bare alpha-Al2O3 (0001), In atom (in CH3In; bonded to C, and to 3 O of the surface) of reacted InMe3 (split into CH3In (on O) and 2 × CH3 (on Al)), coverage 0.73 per nm² by r²SCAN+rVV10 (remark: other products may be lower) => interatomic distance between bonded In and C atoms 2.12 Å, length of the shortest bond from indium to surface oxygen 2.15 Å, In-O bond length to surface (max) 2.20 Å, height along the surface normal, measured from the adsorbate-free slab's topmost heavy atom 1.5 Å